DFT results

| crystal | symmetry | functional | remark | energy of mixing from Rb2TiBr6 and Rb2TiCl6 in the Fm-3m structure [meV/atom] |
|---|---|---|---|---|
| TiRb₂Br₄Cl₂ | No. 139 | DFT-LDA | doubtful: it includes the strain energy of another functional's geometry | 3.076 |